DFT results

NiPtSn2 (No. 164), in the unit cell of NiPtBi2 by HSEsol (remark: without LO-TO splitting) -> highest zone-center phonon 205 cm⁻¹